Task: estimate the PBE0 result for F_S (site 6 of 6) in trigonal ordered SnS₁.₅Se₀.₅ in #156 (1/18 substitution) (remark: doubtful).
Answer: theoretical width of the largest electronic gap close to EF 0.835 eV, net magnetic moment of the simulation cell (spin only) 0.500 μB and largest atomic spin magnetic moment 0.053 μB